When MnS2 [I-42d, No. 122] is calculated with r²SCAN+rVV10, the formation energy from the elements is -0.39 eV/atom. When MnS2 (hauerite, Pa-3) is measured, the formation enthalpy is -223.8 kJ/mol (298 K).
We ran r²SCAN+rVV10 on KFe2Se3 [Cmcm, No. 63] and found that its formation energy from the elements is -0.76 eV/atom.
We ran DFT (r2SCAN) on Cu2GeO5 [Pm] and found that its formation energy from the elements is -1.04 eV/atom.
We ran r²SCAN+U on Mg3MoO6 [R3, No. 146] (non-spin-polarized) and found that its formation energy from the elements is -2.62 eV/atom.
We ran DFT (r2SCAN) on K2Ba2SCl4 [Cmc21, No. 36] and found that its formation energy from the elements is -2.45 eV/atom.
We ran DFT (r2SCAN) on BaI2 [P42/mnm, No. 136] and found that its formation energy from the elements is -2.02 eV/atom. In experiments on BaI2 (PbCl2 type, Pnma), the formation enthalpy is -605 kJ/mol.
When MgRu2O5 [C2/m, No. 12] is calculated with DFT (r2SCAN), the formation energy from the elements is -1.59 eV/atom.
When Mo2GaB2 [Cmmm] is calculated with DFT (r2SCAN), the formation energy from the elements is -0.31 eV/atom.
When BiCuTiO4 [Pca21, No. 29] is calculated with r²SCAN+rVV10, the formation energy from the elements is -1.98 eV/atom.
We ran r²SCAN+rVV10 on Hg2GeBi4 [R3m, No. 160] and found that its formation energy from the elements is 0.07 eV/atom.
When AuGeNbO5 [P3, No. 143] is calculated with DFT (r2SCAN), the formation energy from the elements is -1.82 eV/atom.
When ScW2Ge [P-1, No. 2] is calculated with DFT (r2SCAN), the formation energy from the elements is -0.37 eV/atom.
We ran DFT (r2SCAN) on V2Mo5N8 [P63/mcm] (no spin) and found that its formation energy from the elements is -0.76 eV/atom.
When Ba3Zn2O5 [P4/mmm, No. 123] is calculated with DFT (r2SCAN), the formation energy from the elements is -2.08 eV/atom.
When Y2ZrN2S2 [I4/mcm, No. 140] is calculated with r²SCAN+rVV10, the formation energy from the elements is -1.97 eV/atom.
We ran DFT (r2SCAN) on Be2SiO2NF [P21/m] and found that its formation energy from the elements is -2.59 eV/atom.